Calculated properties

When the reaction O-H* + Hf(NEtMe)4 → O-Hf(NEtMe)3* + HNEtMe (first ligand exchange) on hydroxylated monoclinic HfO2(-111) surface bearing 2.3 terminal OH, 2.3 bridging OH and 2.3 H2O per nm² (1.31 nm² supercell) is calculated with HSE06-D3(BJ)//r2SCAN+rVV10 (remark: r2SCAN+rVV10 missed its lab check on barriers; other bonds change too; the path ends above the lowest product, and the step's own rise may be far lower), the effective barrier with desorption included (largest climb from any state to a later one along the reaction path) is 0.70 eV.
When outward diffusion of N at the Sc-terminated ScSi(010) surface (axes c < a < b, the most weakly bound atom of an adsorbed layer of 5.2 N atoms/nm² (3 per cell), with the others left on the surface, from its most stable site 2.15 to 4.3 Å deep to that up to 2.15 Å deep) is calculated with rev-vdW-DF2 (remark: not checked against measurements), the overall ΔE‡ (no ZPE correction) is 1.26 eV, the barrier zero-point correction ΔZPE is -0.01 eV and the rate prefactor ν at 300 °C is 6e+12 s⁻¹.
When the reaction Ge-H* + Ti(OiPr)4 → Ge-Ti(OiPr)3* + iPrOH (ligand exchange on a hydrogen-ended surface) on Ge(100)-(2×1), with one H on each dimer atom (1.28 nm² cell) is calculated with HSE06-D3(BJ)//r2SCAN+rVV10 (remark: not checked against measurements; the saddle may be that of another motion), the overall reaction barrier, maximum energy rise from any state to a subsequent state, including product desorption is 0.81 eV.
When the etch step *YF3 + *O + HF(g) + H2O(g) → *YF3-F + *O-H + H2O(g) (HF splitting its H-F bond over YF3 and O, with H2O as the proton's relay) on fluorinated bixbyite Y2O3(111), with 9.3 F per nm² (1.94 nm² surface cell) is calculated with rev-vdW-DF2//r2SCAN+rVV10 (remark: not checked against measurements; a better way to the gas may need less; the surface has many forms, and lower ones may exist), the effective barrier (largest energy rise from an earlier to a later state along the pathway, including desorption) is 1.28 eV.
We ran rev-vdW-DF2 on inward diffusion of N at the Ni/Si-terminated NiSi(010) surface (axes b < a < c, 1.7 N atoms/nm², from its most stable site on the surface to that up to 2.15 Å deep) (remark: not checked against measurements; a whole plane shifted sideways, so it may depend on the slab's size) and found that its overall ΔE‡ (no ZPE correction) is 2.21 eV, its barrier zero-point correction ΔZPE is -0.02 eV and its rate prefactor ν at 300 °C is 7.2e+12 s⁻¹.
When the etch step (*O)3Si(OSi(CH3)3) + HF(g) + H2O(g) → (*O)2SiF(OSi(CH3)3) + *OH + H2O(g) (HF breaking the Si-O back bond, with H2O as the proton's relay) on amorphous SiO2 with 2.1 OSiMe3 and 2.1 OH per nm² (at the Si that starts bonded to O at 1.59, O at 1.61, O at 1.65 and O at 1.65 Å, whose 1.61 Å bond breaks, 1.45 nm² cell) is calculated with HSE06-D3(BJ)//r2SCAN+rVV10 with a CCSD(T) cluster correction (remark: r2SCAN+rVV10 missed its lab check on barriers; a better way to the gas may need less; one patch of a glass that a learned potential made; one site of one small amorphous model; the saddle covers only part of the step), the effective barrier (largest energy rise from an earlier to a later state along the pathway, including desorption) is 1.16 eV.
We ran BEEF-vdW on rescaled rev-vdW-DF2 geometries on H in-diffusion at the Si-terminated (021) surface of C49-TiSi2 (axes a < c < b, the most weakly bound atom of an adsorbed layer of 9.8 H atoms/nm² (8 per cell), with the others left on the surface, from its most stable site on the surface to that up to 2.37 Å deep) (remark: not checked against measurements; the real surface would probably be partly covered by its own adatoms) and found that its overall ΔE‡ (no ZPE correction) is 1.18 eV.
When N diffusion into the Ru(10-10) surface (N coverage 4.3 nm⁻² (3 per cell), least strongly bound atom, lowest-energy subsurface site at depth ≤ 2.15 Å → lowest-energy site at depth 2.15–4.3 Å, others stay on the surface) is calculated with rev-vdW-DF2 (remark: not checked against measurements), the overall ΔE‡ (no ZPE correction) is 2.19 eV, the barrier zero-point correction ΔZPE is 0 eV and the rate prefactor ν at 300 °C is 5.6e+12 s⁻¹.
When inward diffusion of O at the Si-terminated ZrSi2(021) surface (axes c < a < b, the most weakly bound atom of an adsorbed layer of 9.8 O atoms/nm² (6 per cell), with the others left on the surface, from its most stable site on the surface to that up to 2.58 Å deep) is calculated with BEEF-vdW on rescaled rev-vdW-DF2 geometries (remark: not checked against measurements; magnetic, but relaxed without spin), the overall ΔE‡ (no ZPE correction) is 0.84 eV.
We ran HSE06-D3(BJ)//r2SCAN+rVV10 on the ligand transfer F* + Hacac → acac* + HF, which hands acac to a top Al atom (originally bonded to 3 N and 3 F) on AlN(0001) with 0.75 ML F (relative to top-layer Al) (1.33 nm² surface cell) (remark: r2SCAN+rVV10 missed its lab check on barriers; a bond has opened before the start, over an unknown barrier; other bonds change too; the barrier may be largely the molecule's release from another site; the polar slab has an unscreened field; the product has a lower form) and found that its overall activation energy with desorption included, taken as the largest climb from any state to a later one is 1.74 eV.
When B diffusion from a deeper to a shallower site at Si/Ti-terminated Ti5Si3(0001) (2.1 boron atoms per square nanometer, reaching the best surface site from the best buried site no deeper than 2.15 Å) is calculated with r2SCAN+rVV10 on rescaled rev-vdW-DF2 geometries (remark: not checked against measurements; the slab may have a lower magnetic state), the overall ΔE‡ (no ZPE correction) is 2.51 eV.
We ran r2SCAN+rVV10 on rescaled rev-vdW-DF2 geometries on O diffusion into the W(100) surface (1.2 O atoms/nm², from the lowest-energy site within 2.15 Å below the surface to the lowest-energy site at a depth of 2.15–4.3 Å) (remark: the same calculation in rev-vdW-DF2 missed its lab check) and found that its overall ΔE‡ (no ZPE correction) is 0.52 eV.
When the etch step (*Si)(*SiH)2Si• + CCl4(g) → (*Si)(*SiH)2SiCl + CCl3(g) (the dangling bond taking Cl from CCl4) on Si(110), with one H on each top Si atom (1.25 nm² cell) is calculated with HSE06-D3(BJ)//r2SCAN+rVV10 (remark: this method missed its lab check on barriers; no saddle was found; semilocal DFT tends to lower or remove radicals' barriers; the barrier from the intact adsorbed state is unknown), the effective barrier (largest energy rise from an earlier to a later state along the pathway, including desorption) is 0.34 eV.
We ran HSE06-D3(BJ)//r2SCAN+rVV10 on the etch step (*Ge)2(*SiH)Ge• + CF3I(g) → (*Ge)2(*SiH)GeI + CF3(g) (the dangling bond taking I from CF3I) on (2×1)-reconstructed Si0.5Ge0.5(100) surface with each dimer atom terminated by one hydrogen atom (1.22 nm² surface cell) (remark: this method missed its lab check on barriers; no saddle was found; one random arrangement of the alloy; semilocal DFT tends to lower or remove radicals' barriers; the barrier from the intact adsorbed state is unknown) and found that its effective barrier (largest energy rise from an earlier to a later state along the pathway, including desorption) is 0.12 eV.
We ran rev-vdW-DF2 on inward diffusion of P at the Nb(110) surface (1.6 P atoms/nm², from its most stable site on the surface to that 2.15 to 4.3 Å deep) (remark: not checked against measurements) and found that its overall ΔE‡ (no ZPE correction) is 3.55 eV, its barrier zero-point correction ΔZPE is 0.01 eV and its rate prefactor ν at 300 °C is 1.9e+12 s⁻¹.
We ran BEEF-vdW on rescaled rev-vdW-DF2 geometries on inward diffusion of C at the ferromagnetic Ni(111) surface (2.1 C atoms/nm², from its most stable site on the surface to that up to 2.15 Å deep) (remark: the same calculation in rev-vdW-DF2 missed its lab check) and found that its overall ΔE‡ (no ZPE correction) is 0.71 eV.
We ran RPBE on rescaled rev-vdW-DF2 geometries on N diffusing outward at the Rh(100) surface (weakest-bound N_ads of 3 per cell (5.2 atoms nm⁻²), starting 2.15–4.3 Å below the surface and ending in the first 2.15 Å below it, both at minimum-energy sites, coadsorbates staying on the surface) (remark: not checked against measurements) and found that its overall ΔE‡ (no ZPE correction) is 1.05 eV.
When the etch step *OH + *OH → *O + H2O(g) (H2O forming from OH and a neighbouring OH; once the site has reacted with 2 HCl) on Al2O3(1-102) (α phase, clean surface) (1.22 nm² surface cell) is calculated with rev-vdW-DF2//r2SCAN+rVV10 (remark: not checked against measurements; a better way to the gas may need less; the initial surface may have a lower form), the effective barrier (largest energy rise from an earlier to a later state along the pathway, including desorption) is 3.70 eV.
We ran rev-vdW-DF2//r2SCAN+rVV10 on the ligand transfer F* + Ga(NMe2)3 → NMe2* + GaF(NMe2)2, which hands NMe2 to a top In atom (originally bonded to 3 O and 3 F) on fluorinated bixbyite In2O3(111), with 3.4 F per nm² (1.78 nm² cell) (remark: r2SCAN+rVV10 missed its lab check on barriers; a higher saddle may lie on the way; its electronic state is in doubt; the product has a lower form; the reagent may bind far more strongly at the surface's O) and found that its overall activation energy with desorption included, taken as the largest climb from any state to a later one is 3.46 eV.
We ran r2SCAN+rVV10 on the ligand transfer F* + BCl3 → Cl* + BFCl2, which hands Cl to a top La atom (originally bonded to 9 F; already with 2 Cl in place of as many F) on LaF3 (0001) surface (1.33 nm² surface cell) (remark: this method missed its lab check on barriers; a more strongly bound state lies off this path; other bonds change too; the saddle may be that of another motion) and found that its overall activation energy with desorption included, taken as the largest climb from any state to a later one is 0.51 eV.
When the reaction O-H* + Sn(NMe2)4 → O-Sn(NMe2)3* + HNMe2 (first ligand exchange) on hydroxylated β-Ga2O3(010), with 5.8 terminal OH and 5.8 bridging OH per nm² (1.37 nm² cell) is calculated with rev-vdW-DF2//r2SCAN+rVV10 (remark: r2SCAN+rVV10 missed its lab check on barriers; a lower path may exist; the path ends above the lowest product, and the step's own rise may be far lower), the effective barrier with desorption included (largest climb from any state to a later one along the reaction path) is 0.53 eV.
When F diffusion from a deeper to a shallower site at Al/Co-terminated CoAl(110) (F adlayer at 4.4 at./nm² (3 at./cell), only the most weakly held atom starting below the surface, from its energetically preferred site within a depth of 2.15 Å to its preferred surface site) is calculated with BEEF-vdW on rescaled rev-vdW-DF2 geometries (remark: not checked against measurements), the overall ΔE‡ (no ZPE correction) is 0.03 eV.
When the etch step *In + *OH + HF(g) → *In-F + H2O(g) (HF turning OH into H2O, with its F going to In; once the site has reacted with 1 HF) on uncovered amorphous InGaZnO4 surface (1.16 nm² surface cell) is calculated with r2SCAN+rVV10 (remark: not checked against measurements; a higher saddle may lie on the way; one patch of a glass that a learned potential made), the overall activation energy with desorption included, taken as the largest climb from any state to a later one is 0.45 eV.
When the ligand transfer F* + AlCl(CH3)2 → Cl* + AlF(CH3)2, which hands Cl to a top In atom (originally bonded to 6 F; already with 1 Cl in place of as many F) on InF3 (01-12) surface (1.17 nm² surface cell) is calculated with ωB97M-V//r2SCAN+rVV10 (remark: r2SCAN+rVV10 missed its lab check on barriers; a barrierless path may exist; a higher saddle may lie on the way; a lower path may exist; a more strongly bound state lies off this path; other bonds change too; the barrier may be largely the molecule's release from another site), the overall activation energy with desorption included, taken as the largest climb from any state to a later one is 2.24 eV.
We ran r2SCAN+rVV10 on the etch step *Zr + *OH + HF(g) → *Zr-F + H2O(g) (HF turning OH into H2O; once the site has reacted with 1 HF) on bare m-ZrO2(-111) surface (1.33 nm² surface cell) (remark: not checked against measurements; a higher saddle may lie on the way; no saddle was found; the barrier from the intact adsorbed state is unknown) and found that its overall activation energy with desorption included, taken as the largest climb from any state to a later one is 0.77 eV.
We ran RPBE//r2SCAN+rVV10 on the etch step *RuCl + *Cl → RuCl2(g) (the Ru is an adatom, and takes Cl from the terrace) on RuAl(110) with 1.0 Cl per nm² on its terrace (1.00 nm² cell) (remark: not checked against measurements; a higher saddle may lie on the way; a lower path may exist; its electronic state is in doubt; r2SCAN+rVV10's magnetism here may be an artefact; the open-shell product is less sure) and found that its overall activation energy with desorption included, taken as the largest climb from any state to a later one is 3.68 eV.
When F diffusion into the Si/Ti-terminated TiSi(210) surface (axes b < c < a, the most weakly bound atom of an adsorbed layer of 10.3 F atoms/nm² (10 per cell), with the others left on the surface, from its most stable site on the surface to that up to 2.15 Å deep) is calculated with rev-vdW-DF2 (remark: not checked against measurements; metastable, as a structure with a displaced host atom lies lower), the overall ΔE‡ (no ZPE correction) is 2.38 eV, the barrier zero-point correction ΔZPE is -0.01 eV and the rate prefactor ν at 300 °C is 3.6e+12 s⁻¹.
When inward N diffusion at the FM Co(0001) surface (N coverage 10.5 nm⁻² (5 per cell), least strongly bound atom, lowest-energy subsurface site at depth ≤ 2.15 Å → lowest-energy site at depth 2.15–4.3 Å, others stay on the surface) is calculated with RPBE on rescaled rev-vdW-DF2 geometries (remark: not checked against measurements; metastable, as a structure with another adatom moved lies lower), the overall ΔE‡ (no ZPE correction) is 1.21 eV.
We ran RPBE//r2SCAN+rVV10 on the reaction CoCp(CO)2 → Co(C5H5)(CO)* + CO (neutral ligand's displacement) on β-Si3N4(0001) with 6.0 NH2 and 6.0 NH per nm² (1.50 nm² cell) (remark: not checked against measurements; a spin crossing wasn't calculated) and found that its overall reaction barrier, maximum energy rise from any state to a subsequent state, including product desorption is 2.01 eV.
When the etch step *Zn + *OH + HI(g) → *Zn-I + H2O(g) (HI turning OH into H2O) on hydroxylated (0001) surface of wurtzite ZnO, with bridging OH at 5.6 nm⁻² (1.08 nm² surface cell) is calculated with HSE06-D3(BJ)//r2SCAN+rVV10 (remark: not checked against measurements; a better way to the gas may need less; no saddle was found; the polar slab has an unscreened field), the effective barrier (largest energy rise from an earlier to a later state along the pathway, including desorption) is 1.10 eV.
We ran HSE06-D3(BJ)//r2SCAN+rVV10 on the reaction O-H* + O-Ti(OiPr)3* → (O)2Ti(OiPr)2* + iPrOH (later ligand exchange; following O-H* + Ti(OiPr)4 → O-Ti(OiPr)3* + iPrOH; the grafted Ti is bonded to one O and one OH of the surface) on hydroxylated anatase TiO2(001), with 4.7 terminal OH per nm² (1.28 nm² cell) (remark: r2SCAN+rVV10 missed its lab check on barriers; the path ends above the lowest product, and the step's own rise may be far lower) and found that its overall reaction barrier, maximum energy rise from any state to a subsequent state, including product desorption is 1.45 eV.
When the ligand transfer F* + Al(CH3)3 → CH3* + AlF(CH3)2, which hands CH3 to a top Hf atom (originally bonded to 6 F; already with 1 CH3 in place of as many F) on HfF4 (100) surface (1.52 nm² surface cell) is calculated with r2SCAN+rVV10 (remark: this method missed its lab check on barriers; a higher saddle may lie on the way; a lower path may exist; a more strongly bound state lies off this path; the product has a lower form; the saddle may be that of another motion), the overall activation energy with desorption included, taken as the largest climb from any state to a later one is 2.19 eV.